Within r²SCAN+rVV10, the reaction Si-C + CH3OH → Si-OCH3 + H-C of one molecule with one Si-C bond in amorphous Si36N22C28H54 (SiCN:H, [H] = 39 at.%) (before reaction, with the molecule sitting by one 1.87 Å bond taken as typical, where the attacked silicon bonds to 1 N and 3 C and the departing carbon to 2 H and 2 Si, making angles of 105°, 113° and 117° with the bond) (remark: the glass is a bond-switching model) is found to have a Bader charge on the attacked Si atom of 2.86 e, a net Bader charge on the departing C of -1.43 e, a net Bader charge on the reacting molecule's O of -1.17 e and an atoms-in-molecules (AIM) net charge of the transferred hydrogen of 0.61 e. The reaction Si-CH3 + HF → Si-F + CH4 of one molecule with one Si-CH3 bond in porous OSG low-k dielectric (SiCOH) with Si:CH3 = 3:2 (represented by Si27C18O45H54) (before reaction, with the molecule sitting by one 1.84 Å bond taken as typical, where the attacked silicon bonds to 3 O and 1 C and the departing carbon to 3 H and 1 Si, making angles of 111°, 111° and 111° with the bond) was studied in r²SCAN+rVV10 (remark: the glass is a bond-switching model), where its Bader charge on the attacked Si atom equals 3.14 e, its net Bader charge on the departing C equals -0.82 e, its net Bader charge on the reacting molecule's F equals -0.79 e and its atoms-in-molecules (AIM) net charge of the transferred hydrogen equals 0.73 e.